First-principles data

I (Immm) by r2SCAN+rVV10 → absorption of a small sphere in water (400 to 700 nm) 8.7 μm²/μm³, absorption of a small sphere in water (700 to 1350 nm) 15 μm²/μm³
La3Pd2Au9 (Immm) by r²SCAN → absorption of a small sphere in water (400 to 700 nm) 19 μm²/μm³, absorption of a small sphere in water (700 to 1350 nm) 6.2 μm²/μm³
Sc2ZrGaO (P4/mmm) by r²SCAN → absorption of a small sphere in water (400 to 700 nm) 15 μm²/μm³, absorption of a small sphere in water (700 to 1350 nm) 5.3 μm²/μm³
SnIrS3 (P21/m) by r2SCAN+rVV10 → absorption of a small sphere in water (400 to 700 nm) 12 μm²/μm³, absorption of a small sphere in water (700 to 1350 nm) 3.0 μm²/μm³